| crystal | symmetry | theory | result |
|---|---|---|---|
| LaRhGa<sub>2</sub>Al<sub>4</sub> | P4/mmm, tetragonal | r²SCAN | field gradient Vzz (Ga) -0.54 ×10²¹ V/m²; field gradient's asymmetry (Ga) 0.00; quadrupole coupling size (Ga) 2.24 MHz; highest NQR line (Ga) 1.12 MHz; field gradient Vzz (Al) 2.34 ×10²¹ V/m²; field gradient's asymmetry (Al) 0.28 |
| MgCuAu4Al2 | R-3m, #166 | r²SCAN | field gradient Vzz (Mg) -0.05 ×10²¹ V/m²; field gradient's asymmetry (Mg) 0.00; quadrupole coupling size (Mg) 0.256 MHz; highest NQR line (Mg) 0.077 MHz; field gradient Vzz (Cu) -0.26 ×10²¹ V/m²; field gradient's asymmetry (Cu) 0.00 |
| Eu<sub>2</sub>RhCuIn<sub>4</sub> | Amm2, orthorhombic | r²SCAN | field gradient Vzz (Rh) 6.37 ×10²¹ V/m²; field gradient's asymmetry (Rh) 0.43; field gradient Vzz (Cu) -1.66 ×10²¹ V/m²; field gradient's asymmetry (Cu) 0.46; quadrupole coupling size (Cu) 8.81 MHz; highest NQR line (Cu) 4.56 MHz |
| RbGeVSe3 | P21/m | r2SCAN+rVV10 | field gradient Vzz (Rb) -5.02 ×10²¹ V/m²; field gradient's asymmetry (Rb) 0.65; quadrupole coupling size (Rb) 16.2 MHz; highest NQR line (Rb) 8.66 MHz; field gradient Vzz (Ge) -9.32 ×10²¹ V/m²; field gradient's asymmetry (Ge) 0.17 |
| LiTbO2 | Pnma | r²SCAN | field gradient Vzz (Li) -0.26 ×10²¹ V/m²; field gradient's asymmetry (Li) 0.09; quadrupole coupling size (Li) 0.253 MHz; highest NQR line (Li) 0.127 MHz |
| Y4Sb3S | Cmmm | r2SCAN+rVV10 | field gradient Vzz (S) 1.25 ×10²¹ V/m²; field gradient's asymmetry (S) 0.09; quadrupole coupling size (S) 2.09 MHz; highest NQR line (S) 1.05 MHz |
| Ba<sub>3</sub>CoSn<sub>2</sub>O<sub>9</sub> | P-3m1, trigonal | r2SCAN+U | field gradient Vzz (Co) 0.22 ×10²¹ V/m²; field gradient's asymmetry (Co) 0.66; quadrupole coupling size (Co) 2.28 MHz; highest NQR line (Co) 0.466 MHz; field gradient Vzz (Sn) -0.50 ×10²¹ V/m²; field gradient's asymmetry (Sn) 0.78 |
| Ag4Au4Ge | I4/mmm | r²SCAN | field gradient Vzz (Ag) 1.91 ×10²¹ V/m²; field gradient's asymmetry (Ag) 0.98; field gradient Vzz (Ge) -1.91 ×10²¹ V/m²; field gradient's asymmetry (Ge) 0.00; quadrupole coupling size (Ge) 9.04 MHz; highest NQR line (Ge) 1.51 MHz |
| EuCuSF | P4/nmm, tetragonal | r²SCAN | field gradient Vzz (Eu) -0.161 ×10²¹ V/m²; field gradient's asymmetry (Eu) 0.00; quadrupole coupling size (Eu) 3.50 MHz; highest NQR line (Eu) 1.05 MHz; field gradient Vzz (Cu) 0.191 ×10²¹ V/m²; field gradient's asymmetry (Cu) 0.00 |
| YScNi<sub>2</sub>Si<sub>4</sub> | Amm2, orthorhombic | r²SCAN | field gradient Vzz (Y) 5.04 ×10²¹ V/m²; field gradient's asymmetry (Y) 0.20; field gradient Vzz (Sc) 1.58 ×10²¹ V/m²; field gradient's asymmetry (Sc) 0.29; quadrupole coupling size (Sc) 8.40 MHz; highest NQR line (Sc) 1.78 MHz |
| Tl<sub>4</sub>WO<sub>5</sub> | I4/m, tetragonal | r²SCAN | field gradient Vzz (Tl) 8.72 ×10²¹ V/m²; field gradient's asymmetry (Tl) 0.40; field gradient Vzz (W) 24.2 ×10²¹ V/m²; field gradient's asymmetry (W) 0.00 |
| Ca<sub>2</sub>La<sub>3</sub>NpN<sub>6</sub> | P-1, triclinic | r²SCAN | field gradient Vzz (Ca) -1.34 ×10²¹ V/m²; field gradient's asymmetry (Ca) 0.88; quadrupole coupling size (Ca) 1.32 MHz; highest NQR line (Ca) 0.260 MHz |
| Ba<sub>6</sub>Ge<sub>2</sub>F | P2<sub>1</sub>/c, monoclinic | r²SCAN | field gradient Vzz (Ge) 4.74 ×10²¹ V/m²; field gradient's asymmetry (Ge) 0.85; quadrupole coupling size (Ge) 22.5 MHz; highest NQR line (Ge) 3.52 MHz; field gradient Vzz (F) 0.68 ×10²¹ V/m²; field gradient's asymmetry (F) 0.96 |
| BaLaTe<sub>4</sub> | C2/m, monoclinic | r2SCAN+rVV10 | field gradient Vzz (Ba) -4.46 ×10²¹ V/m²; field gradient's asymmetry (Ba) 0.52; quadrupole coupling size (Ba) 25.5 MHz; highest NQR line (Ba) 13.3 MHz; field gradient Vzz (La) -0.96 ×10²¹ V/m²; field gradient's asymmetry (La) 0.52 |
| FeTiIrO<sub>6</sub> | P-31c, trigonal | r2SCAN+U | field gradient Vzz (O) 7.76 ×10²¹ V/m²; field gradient's asymmetry (O) 0.48; quadrupole coupling size (O) 4.80 MHz; highest NQR line (O) 1.38 MHz |
| KGdP<sub>4</sub>O<sub>12</sub> | C2/c, monoclinic | r²SCAN | field gradient Vzz (K) -1.28 ×10²¹ V/m²; field gradient's asymmetry (K) 0.37; quadrupole coupling size (K) 1.87 MHz; highest NQR line (K) 0.953 MHz; field gradient Vzz (Gd) -4.23 ×10²¹ V/m²; field gradient's asymmetry (Gd) 0.96 |